Calculated properties

r2SCAN gives orthorhombic GeC₃ [Imm2, #44] a cell volume per atom of 8.7 Å^3/atom. SCAN+rVV10 predicts that rhombohedral IrAlF₆ [R3̄, #148] (remark: doubtful) has a m_h* (harmonic average over directions) of 8.010 m_e. PBEsol gives triclinic vanadia [P1̄, #2] a calculated band gap of 1.88 eV. Measurements on V2O5 (Pmmn) find a band gap of 2.35 eV. r2SCAN gives tetragonal MgZnTe₂ [P4̄m2, #115] (4:4 superlattice) a cell volume per atom of 31.1 Å^3/atom. PET-OMat-S (machine-learned potential) predicts that MgCeSn [I4/mmm] (+3% biaxial strain in the (100) plane) has a lowest zone-center optical phonon frequency (negative if imaginary) of 56.46 cm⁻¹. LDA predicts that cubic MgZn₃Se₄ [P4̄3m, #215] has a lowest zone-center optical phonon frequency (negative if imaginary) of 59.73 cm⁻¹. r2SCAN predicts that tetragonal MoRh₂Al [P4/mmm, #123] has a crystal density of 9.836 g/cc, a mean distance to the closest neighbouring atom of 2.605 angstrom, a unit-cell parameter a of 2.825 angstrom, a length of lattice vector c of 6.956 angstrom and a Rh-site bond length averaged over the 14 nearest neighbours of 2.818 angstrom. HSE06 predicts that monoclinic Ga₂InNSbAs [Cm, #8] has a calculated band gap of 0.00 eV.